{"compound": "PbSi11", "space_group": "P3m1", "system": "As substituting for Si (site 5 of 11), 1 in 44", "method": "DFT (PBEsol)", "lattice constant a [Å]": 3.908, "lattice constant c [Å]": 19.33, "mean distance from the doped site to its 4 nearest neighbours [Å]": 2.448, "change in volume per atom [%]": 0.092}